## glassy InGaZnO4, Ga atom (bonded to 4 O; 3.02 Å from the defect) at an O vacancy holding one H (charge -1; as H on metal; the missing O was bonded to 1 Ga and 2 Zn; nearest metals Zn at 1.9 Å, Ga at 2.0 Å, Zn at 2.1 Å, Ga at 2.6 Å and Zn at 2.9 Å)
HSE06 on r2SCAN geometries results
remark: such values missed their lab check; a learned potential made the glass; metals trap two of the electrons, and in HSE06 such forms are almost never as stable as charge +1; includes a lasting rearrangement of the glass
gallium-71 quadrupolar coupling C_Q: -17.7 MHz

## amorphous indium gallium zinc oxide with an atomic ratio of In:Ga:Zn = 1:3:2, Ga atom (bonded to 4 O at 1.83 to 1.92 Å), defect-free, quenched sample 4
r2SCAN meta-GGA results
remark: such values missed their lab check; a learned potential made the glass
gallium-71 quadrupolar coupling C_Q: 21.8 MHz
η (EFG): 0.49

## glassy Ga2O3, Ga atom (bonded to 4 O; 3.29 Å from the defect) at interstitial H (charge -1; as a hydroxyl; nearest metals Ga at 2.2 Å, Ga at 2.7 Å, Ga at 3.0 Å, Ga at 3.2 Å and Ga at 3.3 Å)
LAK on r2SCAN geometries results
remark: such values missed their lab check; a learned potential made the glass; metals trap two of the electrons, and in HSE06 such forms are almost never as stable as charge +1; includes a lasting rearrangement of the glass
gallium-71 quadrupolar coupling C_Q: -14.3 MHz

## amorphous indium gallium zinc oxide with an atomic ratio of In:Ga:Zn = 1:1:2, Ga atom (bonded to 5 O; 3.73 Å from the defect) at interstitial H (charge +1; as a hydroxyl; nearest metals Zn at 2.2 Å, Zn at 2.5 Å, Zn at 2.5 Å, In at 2.7 Å and Zn at 3.1 Å)
LAK on r2SCAN geometries results
remark: such values missed their lab check; a learned potential made the glass; the sign means little, as η is near 1
gallium-71 quadrupolar coupling C_Q: -18.7 MHz